{"compound": "BaLa3Sr4Zn2", "space_group": "Amm2, no. 38", "method": "r²SCAN", "density [g/cm³]": 4.080, "mean distance to the nearest neighbour [Å]": 3.510, "lattice constant a [Å]": 5.624, "lattice constant b [Å]": 5.623, "lattice constant c [Å]": 26.65, "mean distance from Ba to its 13 nearest neighbours [Å]": 3.890}
{"compound": "Cu5Au3In", "space_group": "Imm2", "method": "GGA-PBEsol", "bulk modulus [GPa]": 151}
{"compound": "Mg2Ga(10-10) surface", "space_group": "P-62m, no. 189", "system": "thickness t = 14.0 Å", "method": "r²SCAN", "density of states within about 0.2 eV of the Fermi level [states/eV per atom]": 0.369}
{"compound": "chalcopyrite-type zinc tin antimonide", "system": "bismuth substitutional on antimony (BiSb), on 1 of 16 sublattice sites", "method": "r²SCAN", "remark": "doubtful: the k-mesh, or the interpolation on it, may be too coarse", "lattice constant a [Å]": 6.382, "lattice constant c [Å]": 12.51}
{"compound": "Sn2GeSi(010) surface", "space_group": "P21/m, no. 11", "system": "4.3 Å slab, dangling bonds saturated with H", "method": "GGA-PBEsol", "electron affinity [eV]": 3.21}
{"compound": "chalcopyrite cadmium germanium arsenide", "system": "magnesium substitutional on germanium (MgGe), on 1 of 8 sublattice sites", "method": "LAK", "remark": "doubtful: it includes the strain energy of another functional's geometry", "substitution energy [eV]": 0.55}
{"compound": "Hf2NbWC4(010) surface", "space_group": "C2/m, no. 12", "system": "thickness t = 6.3 Å", "method": "GGA-PBEsol", "work function [eV]": 3.85}
{"compound": "Sr2LaRh4Sb3", "space_group": "C222, no. 21", "system": "cobalt substitutional on rhodium (CoRh) (site 1 of 3), on 1 of 12 sublattice sites", "method": "r²SCAN", "density of states within about 0.4 eV of the Fermi level [states/eV per atom]": 0.541, "spin polarisation near the Fermi level [%]": 1.43, "net spin moment of the cell [μB]": 1.991, "largest spin moment on one atom [μB]": 1.481}